## amorphous In-Ga oxide (In:Ga = 1:5), Ga atom (bonded to 5 O; 3.55 Å from the defect) at an O vacancy with one H 2.8 Å away (charge -1; as H on metal; the missing O was bonded to 3 Ga; the metals nearest to the vacant site are Ga at 1.5 Å, Ga at 1.7 Å, Ga at 2.2 Å, Ga at 3.2 Å and Ga at 3.3 Å)
r2SCAN meta-GGA results
remark: not checked against measurements; a learned potential made the glass; metals trap two of the electrons, and in HSE06 such forms are almost never as stable as charge +1; without the cell's charged background, about 0.2 eV higher per unit of positive charge; with the core hole its sign may differ
initial-state gallium 1s core-electron binding energy minus its mean value in the film without defects: -0.31 eV
initial-state contribution to the Ga 1s binding energy shift, referenced to the same atom with no defect present: 0.14 eV

## ordered AlSb0.125As0.875 in F-43m, gold dopant on an aluminum site, an ordered alloy, on the 16e site with 3 As + 1 Sb neighbours at a mean 2.49 Å, with the pure elements as reservoirs
HSE06 hybrid DFT results
remark: not checked against measurements
ΔH_f (E_F = E_VBM + E_g/2): 2.40 eV
lowest-formation-energy charge state at midgap: -1 e
ΔE_f(q = +1) with the Fermi energy at the VBM: 2.46 eV
ΔE_f(q = 0) with the Fermi energy at the VBM: 2.67 eV
ΔE_f(q = -1) with the Fermi energy at the VBM: 3.23 eV
ΔE_f(q = -2) with the Fermi energy at the VBM: 4.67 eV

## aqueous cleavage of the Si-C bond of Si(OH)-CH2 at a corner of the cage Si4(CH2)6, whose other corners bear H (a cluster model of SiC) by acid hydrolysis with H3O⁺, 3 further explicit waters, etchant at 1 mol/L, dissociative path
ωB97M-V/C-PCM//B3LYP-D4 results
remark: this method missed its lab check; the change with temperature is unreliable; probably too high, as the hydronium must stay beside the bond
log₁₀(k_TST/s⁻¹) per bond (80 °C, [etchant] = 1 M): -11.8
log₁₀(k_TST/s⁻¹) per bond (160 °C, [etchant] = 1 M): -9.1

## vapor-phase conversion of Ru(CH2CHCH2)2 into RuH(CH2CHCH2)2(CH3) via CH4 oxidative addition
transition-state theory with Eckart tunneling on ωB97M-V//ωB97X-D3(BJ) results
remark: this method missed its lab check on rates; may be far slower at low pressure
log10 of the reaction efficiency k/k_coll at 100 °C in the high-pressure limit: -8.5
log10 of the reaction efficiency k/k_coll at 200 °C in the high-pressure limit: -7.6
log10 of the reaction efficiency k/k_coll at 300 °C in the high-pressure limit: -7.0
log10 of the reaction efficiency k/k_coll at 400 °C in the high-pressure limit: -6.5

## Si–N bond cleavage in SiF3-NHSi(CH3)3 (a cluster model of SiCN) by HF2⁻ in aqueous solution, 3 further explicit waters, etchant at 1 mol/L, an alternative to the lowest path found, associative path
PBE0-D3(BJ)/SMD//B3LYP-D4 results
remark: this method missed its lab check; rough, as a constrained structure stands in for a saddle; ωB97M-V's Si-N barriers are far below those from measured etch rates
ΔG‡ at 25 °C (maximum rise in G from the reactants or any prior minimum): 32.8 kJ/mol

## magnesium-doped Hf0.25Zr0.75O2 in the polar Pca2_1 phase, Mg on 3.12% of cation sites with compensating V_O on 1.56% of O sites, stress-free, one quasi-random Zr24Hf7MgO63 cell, uniform polarization reversal through the tetragonal structure
r2SCAN+rVV10 results
remark: this method missed its lab check; real films switch at far lower fields
E_c,int from the path's maximum slope, forward direction: 10.2 MV/cm
intrinsic E_c from the steepest slope of the path (backward): 8.2 MV/cm

## bare anatase TiO2(101), reaction AlCl3 → AlCl2* + Cl* (dissociative adsorption), 1.16 nm² cell
RPBE//r2SCAN+rVV10 results
remark: not checked against measurements
ΔE_ads of the pre-reaction complex (negative when bound): -1.26 eV
E_rxn of the product vs. separated reactants: -0.83 eV
E_product − E_separated reactants at the lowest-energy site found: -1.08 eV

## Ir(111)-(2×2)-O (θ = 1/4, fcc sites), surface Ir atom (bonded to 9 Ir, and to Cl of the adsorbate; 1.2 Å below the adsorbate-free surface's top heavy atom; one of 3 alike) beside reacted SOCl2 (split into ClOS (on Ir and O) and Cl (on Ir)), coverage 0.98 per nm²
r2SCAN on r2SCAN+rVV10 geometries results
remark: other products may be lower
Bader charge on Ir in the ground state: 0.09 e
q_Bader(Ir) with the core hole (hole charge included): -0.07 e
range of initial-state Ir 4f7/2 core-level shifts among like atoms (max − min): 0.30 eV

## clean GaAs(001)-c(4×4)β, neutral O atom on As's site, 1.28 nm² cell
r2SCAN+rVV10 results
remark: includes a rearrangement of the surface
average oxygen–host bond distance in the fourth atomic layer: 2.10 Å

## amorphous In-Ga-Zn-O (In:Ga:Zn = 5:1:6), O atom (neighbours Zn at 1.99 Å (which has 4 O), Zn at 2.00 Å (5 O), Zn at 2.02 Å (5 O), In at 2.09 Å (2 O); 3.21 Å from the defect) at an O vacancy holding one H (charge 0; as H on metal; the missing O was bonded to 2 In and 2 Zn; nearest metals In at 1.6 Å, In at 2.1 Å, Zn at 2.3 Å, Zn at 3.1 Å and Zn at 3.5 Å)
HSE06 on r2SCAN geometries results
remark: not checked against measurements; a learned potential made the glass; it may ionize in a larger cell; this form is never the stable one in HSE06
isotropic ¹⁷O hyperfine constant a_iso: -51.9 MHz
smallest-magnitude principal component of the oxygen-17 hyperfine interaction: -39.5 MHz
principal ¹⁷O hyperfine coupling constant of intermediate magnitude: -39.8 MHz
¹⁷O hyperfine coupling A_zz (largest-magnitude principal value): -76.3 MHz

## the aqueous cleavage of the B-O bond of B(OH)2-OSi(OH)3 (a cluster model of borosilicate glass) by HF, 6 further explicit waters, etchant at 1 mol/L, associative path
r2SCAN-D4/SMD//B3LYP-D4 results
remark: this method missed its lab check
ΔG_PC relative to isolated reactants (T = 25 °C): 9.8 kJ/mol

## CdSe in F-43m, in shear on (111) along [1-10], other stresses relaxed
HSE06 on r2SCAN geometries results
remark: on a coarse k-mesh that may miss the band edges
E_g at the highest stress reached with r2SCAN: 0.98 eV

## shorted metal/ZnO/metal structure ((0001)-oriented wurtzite film, Zr(0001) electrodes), 8 cation planes thick, hcp Zr strained to fit the film, single domain, at the interface that the polarization points away from
r2SCAN+rVV10 results
remark: not checked against measurements; an interface reacted
distance between the film's outermost cation plane and the first electrode plane: 3.94 Å
rumpling of the electrode's first atomic plane: 0.00 Å
area-normalized Bader charge of the adjacent half-electrode: 15.84 e/nm²
mean Bader charge on the outermost oxygen atoms of the film: -1.34 e
max. height of film O above the film's terminating cation layer: 3.09 Å

## HBr adsorbed on fluorinated wurtzite ZnO(0001), with 5.6 bridging F per nm², coverage 0.92 per nm², reacted: split into Br (on Zn) and H (on O), 1 Br-H bond opened
r2SCAN+rVV10 results
remark: the slab has an unscreened polarization field
shortest interfacial Br-Zn bond, adsorbate Br to substrate Zn: 2.49 Å
shortest interfacial H-O bond, adsorbate H to substrate O: 0.97 Å

## adsorbed In_5 cluster on the clean (001) surface of C54-type TiSi2, lowest heaped or upright form
r2SCAN+rVV10 results
remark: the thin slab distorts; the surface is metastable, as it has a lower form
shortest In-In internuclear distance in the cluster: 2.90 Å
distance to the nearest surface Si atom: 2.68 Å
sum of the Bader charges of the cluster atoms: -0.09 e
total Hirshfeld spin moment of the cluster: 0.0 Bohr magnetons
adhesion energy from a single-point free-cluster reference at the supported geometry (positive if bound): 7.18 eV

## the gas-phase protolysis SiCl(CH3)3 + CH3SH → SiCl(CH3)2(SCH3) + CH4
transition-state theory with Eckart tunneling on PW6B95-D3(BJ)//ωB97X-D3(BJ) results
remark: the same calculation in ωB97M-V missed its lab check on rates
log10 of the high-pressure-limit rate constant (cm³ molecule⁻¹ s⁻¹) at 100 °C: -43.5
log10 of the high-pressure-limit rate constant (cm³ molecule⁻¹ s⁻¹) at 200 °C: -37.4
log10 of the high-pressure-limit rate constant (cm³ molecule⁻¹ s⁻¹) at 300 °C: -33.4
log10 of the high-pressure-limit rate constant (cm³ molecule⁻¹ s⁻¹) at 400 °C: -30.6

## monoclinic zirconium dioxide, gallium–vacancy defect pair (Ga_Zr–V_O), charge +2, spin 1/2, on the O site with 3 Zr at a mean 2.09 Å, about C1 symmetry, nucleus: Zr with 7 O at 2.04 to 2.28 Å, 4.7 Å from the atom with the most spin
r2SCAN on HSE06 geometries results
remark: the isotropic part is numerically unsure by about 3 MHz; the isotropic part lacks core polarization; in a test radical the isotropic part was over 25% off the all-electron value
⁹¹Zr isotropic hyperfine coupling constant: -3.50 MHz

## Ti5Si3 (pentatitanium trisilicide) in P63/mcm, vanadium dopant on a titanium site, the lowest of the inequivalent sites, rich limits set by the pure elements or spontaneous vacancies, ignoring other compounds
r2SCAN meta-GGA results
remark: not checked against measurements
V impurity formation energy in the Ti-rich limit, referenced to bulk V: 0.04 eV
V impurity formation energy in the Si-rich limit, referenced to bulk V: -1.26 eV

## H-terminated Ge(100)-(2×1) (one H per dimer atom), band of the C-H stretch of CH2 bonded to C and N (the lower in wavenumber of 2 such; one mode per cell) at the reacting site after the step Ge-H* + Hf(NEtMe)4 → Ge-NEtMe* + HfH(NEtMe)3, 1.3 nm² cell
rev-vdW-DF2 results
remark: the product may have lower forms
harmonic frequency: 2808 cm^-1

## dissociation of adsorbed Si3H8 into adsorbed SiH3SiHSiH3 and H on the Nb-covered, Si-terminated NbSi2(10-12) surface (16.9 Nb nm⁻²), 1.53 nm² cell
r2SCAN+rVV10//rev-vdW-DF2 results
remark: the same calculation in rev-vdW-DF2 missed its lab check on clean surfaces' barriers; the surface itself rearranges; the layer rearranges into a lower form than its reference; the layer is metastable; only an estimate, as no saddle converged; a reactant or product has no intact minimum
E_a,app (from the gas-phase reactant): -2.78 eV
E_TS(covered) − E_TS(clean), both relative to the gas phase: -1.31 eV

## amorphous In-Ga-Zn oxide (In:Ga:Zn = 1:3:2), Zn atom (bonded to 4 O and 1 H; to 5 O without the defect; 1.93 Å from the defect) at an O vacancy holding two H (charge 0; as two H on metals; the missing O was bonded to 2 Ga and 2 Zn; nearest metals Zn at 1.9 Å, Ga at 2.0 Å, Ga at 2.1 Å, Zn at 2.4 Å and Zn at 3.4 Å)
LAK on r2SCAN geometries results
remark: such values missed their lab check; a learned potential made the glass
⁶⁷Zn quadrupole coupling C_Q (eQV_zz/h): -13.3 MHz

## beta-gallium(III) oxide, carbon–silicon defect pair (C_O–Si_Ga), charge 0, spin 1/2, on the Ga site with 4 O at a mean 1.84 Å and the O site with 3 Ga at a mean 1.87 Å, about C1 symmetry
HSE06 hybrid DFT results
summed spin population Σρ(C): 0.80 electrons
summed spin population Σρ(Ga): 0.01 electrons
summed spin population Σρ(O): 0.16 electrons
summed spin population Σρ(Si): 0.03 electrons

## amorphous In-Ga mixed oxide with a molar In-to-Ga ratio of 1:2, Ga atom (bonded to 5 O; 3.29 Å from the defect) at interstitial H (charge +1; as a hydroxyl; nearest metals Ga at 2.5 Å, In at 2.6 Å, Ga at 2.6 Å, In at 2.7 Å and In at 2.9 Å)
r2SCAN meta-GGA results
remark: not checked against measurements; a learned potential made the glass; without the cell's charged background, about 0.2 eV higher per unit of positive charge; with the core hole its sign may differ
initial-state gallium 1s core-electron binding energy minus its mean value in the film without defects: -0.43 eV
initial-state contribution to the Ga 1s binding energy shift, referenced to the same atom with no defect present: 0.06 eV

## one additional O atom incorporated in an amorphous W64B20N16 matrix, mean over cells
r2SCAN on a learned potential's geometries results
remark: an unconverged hop may be higher; a learned potential made the glass
mean jump length along the easiest percolating path: 1.3 Å

## Al/Ir-terminated IrAl(110) with N in a subsurface interstitial position, the most weakly bound atom of an adsorbed layer of 5.9 N atoms/nm² (3 per cell), with the others left on the surface, most stable site up to 2.15 Å deep
RPBE on rescaled rev-vdW-DF2 geometries results
remark: the same calculation in rev-vdW-DF2 missed its lab check on pure metals; the layer reconstructs the surface, and other reconstructions may be lower; reference state: metastable, as a structure with two adatoms bonded lies lower
ΔE relative to on-surface N: 1.11 eV

## SiH4/CoSi(100) adsorption system (Co/Si-terminated, 4.3 PF3/nm² preadsorbed), 1.17 nm² cell
r2SCAN+rVV10//rev-vdW-DF2 results
remark: the same calculation in rev-vdW-DF2 missed its lab check on clean surfaces; the slab's lower magnetic state isn't used
chemisorption or physisorption energy (negative if bound): -1.21 eV

## amorphous InGaZnO4 with 6.9 OH per nm², N atom (bonded to 2 C and In; accepting an H bond from O) of intact adsorbed In(NMe2)3, coverage 0.86 per nm²
r2SCAN ΔSCF on r2SCAN+rVV10 geometries results
remark: not checked against measurements; one small patch, and a learned potential made the glass; the surface is metastable, as it has a lower form
core-level N 1s binding-energy shift (relative to N bonded to 2 C and In in gaseous In(NMe2)3): 0.27 eV
initial-state part of the N 1s shift (relative to N bonded to 2 C and In in gaseous In(NMe2)3): 1.21 eV
final-state (screening) part of the N 1s shift (relative to N bonded to 2 C and In in gaseous In(NMe2)3): -0.94 eV

## P diffusion in bulk Ru
DFT (PBEsol) results
remark: the same calculation in r2SCAN missed its lab check
excess energy of P on a substitutional site over the most favorable P configuration there: 0.00 eV
energy of the P_Ru–V_Ru pair relative to the most stable P state there: 2.54 eV
relative stability of the P interstitial/interstitialcy (energy above the lowest-energy P state there): 3.37 eV

## monoclinic hafnia in P21/c, tin–nitrogen defect pair (Sn_Hf–N_i), charge +1, atom: Sn with 7 O at 2.02 to 2.38 Å, part of the defect
r2SCAN ΔSCF results
remark: such values missed their lab check, which had only other elements
Sn 3d core-level binding energy shift relative to substitutional Sn on the Hf site in charge state 0: 0.44 eV
initial-state Sn 3d binding-energy shift with respect to the Sn_Hf defect with charge 0: 0.46 eV
Sn 3d XPS shift due to final-state effects (referenced to tin substituting for hafnium in the 0 charge state): -0.02 eV

## wurtzite gallium nitride, manganese–scandium defect pair (Mn_Ga–Sc_Ga), charge 0, spin 2, about Cs symmetry, nucleus: Mn with 4 N at 1.92 to 2.04 Å, part of the defect and with the most spin
PBEsol on HSE06 geometries results
Voronoi spin population of the atom: 3.515 electrons

## (001) surface of monoclinic WO3, bare at first, then loaded with 3.7 HF per nm², 1.08 nm² cell
HSE06//r2SCAN+rVV10 results
highest occupied energy level in the top half of the slab with respect to vacuum: -9.13 eV
E_LUMO − E_vac for the upper half of the slab: -6.09 eV

## α-cristobalite SiO2(101) with 4.9 single silanols per nm², gain peak (mostly the symmetric C-H stretch of CH3 bonded to Al) in the infrared difference spectrum (after less before, reacting groups only, field normal to the surface, 20 cm-1 line width) of the step O-SiMe3* + [AlMe2(OiPr)]2 → O-Al2Me3(OiPr)2* + SiMe4 (earlier: SiMe3(NMe2) binds at O-H and loses NMe2 as HNMe2), 1.6 nm² cell
r2SCAN+rVV10 results
remark: such values missed their lab check in r2SCAN+rVV10; the product may have lower forms
harmonic frequency: 2992 cm^-1